DFT results

indium gallium zinc oxide (No. 160), Ce(In) center, ordered model, charge +1, no free-carrier scattering, 1e20 defects/cm³, averaged over directions / PBEsol (partly with r2SCAN force constants) + T-matrix and Boltzmann transport (remark: the same calculation in r2SCAN missed its lab check on dopants that give free carriers; the real, disordered material conducts heat much less well) / lattice thermal conductivity at 300 K (with only the defect's mass change): 22.5 W/(m K)
bare (0001)-oriented Ru, band of the skeletal bend at C bonded to two C and three Ru (mixed with the Ru-C stretch of CH bonded to two C and Ru; bend of CH bonded to two C and Ru; one mode per cell) at the reacting site after the step C5H5* → C5H4* + H* (earlier: Cp is adsorbed alone), 1.0 nm² cell / DFT (PBEsol) (remark: not checked against measurements; the product may have lower forms) / infrared intensity (per cell, field normal to the surface): 3.3 km/mol
substrate-free HfO2 film 6 cation layers thick, cut parallel to the (101) plane of the tetragonal P42/nmc crystal, indexed on a 3.6 × 3.6 × 5.2 Å cell, bare, doped with 2 Lu for Hf and 1 O vacancy per 45 Å² cell, dopants in the middle layers / LDA on r2SCAN+rVV10 geometries (remark: not checked against measurements; includes the doped film's leaving its phase) / solution energy (taking up bixbyite Lu2O3 and giving off monoclinic HfO2): -0.442 eV per Lu / magnitude of the change on doping in the vacuum-level step: 0.94 eV
reaction Rh(hfac)(CO)2* → Rh(hfac)(CO)* + CO* on Rh(211) precovered with 5.6 CO per nm², 1.78 nm² cell, hfac: hexafluoroacetylacetonate / optB88-vdW//rev-vdW-DF2 (remark: the same calculation in rev-vdW-DF2 missed its lab check on clean surfaces' barriers) / activation barrier from the adsorbed reactant: 0.33 eV / energy of the transition state relative to the gas-phase reactant: -2.22 eV
otherwise bare amorphous Al2O3 slab carrying 2.7 adsorbed HBr per nm², removal of one surface atom as AlBr3(g), 1.11 nm² cell / rev-vdW-DF2//r2SCAN+rVV10 (remark: not checked against measurements; a rebuilt layer, which a real surface needn't reach; an upper bound; one patch of a glass that a learned potential made) / removal energy (at the easiest site found, with any ligands taken from the surface): 6.78 eV
the reaction ScCp3(g) + SiH4(g) → ScSi(s) + 3 CpH(g) + 1/2 H2(g) / ωB97M-V with measured sublimation enthalpies and rev-vdW-DF2's formation energy of the solid (remark: this method missed its lab check) / reaction enthalpy at 298 K: 1.44 eV
single Cl atom on the (110) facet of CoAl terminated by both Al and Co, precovered with 6.6 Cl per square nanometre, 0.91 nm² cell / rev-vdW-DF2 / net Bader charge on the adsorbate: -0.61 e / work function change on adsorption: 0.06 eV / highest harmonic wavenumber of the adsorbate: 232 cm-1
amorphous indium gallium zinc oxide with an atomic ratio of In:Ga:Zn = 2:3:1, In atom (bonded to 5 O at 2.08 to 2.18 Å), defect-free, quenched sample 7 / LAK on r2SCAN geometries (remark: such values missed their lab check, which had only other elements; a learned potential made the glass) / quadrupole coupling C_Q of ¹¹⁵In: 249 MHz